Simulation summary

Compound	Space group	Case	Method	Lowest optical phonon at the zone centre (negative if imaginary) [cm⁻¹]
tetragonal yttrium dicarbide	-	+2% biaxial strain in the (001) plane	PET-OMat-S (machine-learned potential)	284.9
AuInTe2	I-42d	-	optB88-vdW	11.47
orthorhombic AlCo<sub>3</sub>Mn<sub>2</sub>	Cmmm	+0.75% biaxial strain in the (100) plane	MACE-MPA-0 (machine-learned potential)	129.9
tetragonal InCuCa<sub>2</sub>S<sub>4</sub>	I-42m	-	PBEsol	67.27
cubic ScLuLa<sub>6</sub>O<sub>2</sub>	Fm-3m	+0.5% biaxial strain in the (001) plane	HSE06	46.36
orthorhombic NiMoZrSi<sub>3</sub>	Amm2	on the lattice of ZrHfNiSi3	r2SCAN	116.6
trigonal TiSn<sub>2</sub>S<sub>3</sub>Se<sub>3</sub>	P3m1	-	r2SCAN+D3(BJ)	19.95
monoclinic B<sub>2</sub>S<sub>2</sub>O<sub>9</sub>	C2	-	rVV10	97.36
cubic Cr<sub>2</sub>WNb	Fm-3m	on the lattice of VWCr2	PBEsol	238.0
tetragonal Zn<sub>2</sub>NiFe	P4/mmm	-	r2SCAN	137.8
monoclinic CdAg<sub>2</sub>SiSe<sub>3</sub>Te	Cm	+3% biaxial strain in the (100) plane	r2SCAN	27.53
tetragonal AuO	P4<sub>2</sub>/mmc	-	MACE-MPA-0 (machine-learned potential)	91.93